Simulation summary

TiMo4S8Se2 in Cm; r²SCAN (remark: doubtful: it includes the strain energy of another functional's geometry); enthalpy of formation -0.99 eV atom⁻¹
lanthanum zirconium telluride (LaZrTe3) in C2/m; HSE06 (remark: doubtful: it includes the strain energy of another functional's geometry); enthalpy of formation -1.40 eV atom⁻¹
gold indium tin antimonide (Au4In2SnSb) in I4/mmm; PBEsol; enthalpy of formation -0.13 eV atom⁻¹
Co5InRhNi intermetallic in Pm; HSE06 (remark: doubtful: it includes the strain energy of another functional's geometry); enthalpy of formation -0.08 eV atom⁻¹
yttrium tantalum iridium antimonide (YTaIr2Sb2) in Pmn21; r²SCAN; enthalpy of formation -0.87 eV atom⁻¹
Ba2AuCu intermetallic in Fm-3m; PET-OMAD-S (machine-learned potential); enthalpy of formation -0.22 eV atom⁻¹
Hf2TaIr intermetallic in P4/mmm; SCAN+rVV10 (remark: doubtful: it includes the strain energy of another functional's geometry); enthalpy of formation -0.54 eV atom⁻¹
Cs3RbSn4Bi4 in Cm; PBEsol; enthalpy of formation -0.29 eV atom⁻¹
Ga3Al2P4Sb in Imm2; HSE06 (remark: doubtful: it includes the strain energy of another functional's geometry); enthalpy of formation -0.48 eV atom⁻¹
Ti12Cu3Ni in I4/mmm; r²SCAN; enthalpy of formation -0.09 eV atom⁻¹
GaPbIO6 in P312; r²SCAN; enthalpy of formation -1.11 eV atom⁻¹
ordered ZrSiTe0.5Se0.5 in P4mm; HSE06; enthalpy of formation -1.06 eV atom⁻¹
lanthanum cobalt phosphide (LaCo2P2) in P4/nmm; PBEsol; enthalpy of formation -1.06 eV atom⁻¹
GaGeSb in R-3m; SevenNet-l3i5 (machine-learned potential); enthalpy of formation -0.05 eV atom⁻¹
lanthanum bismuth selenide (La3BiSe2) in P-3m1; LDA (remark: doubtful: it includes the strain energy of another functional's geometry); enthalpy of formation -1.70 eV atom⁻¹
Co3AgCu2 intermetallic in P3m1; HSE06 (remark: doubtful: it includes the strain energy of another functional's geometry); enthalpy of formation 0.14 eV atom⁻¹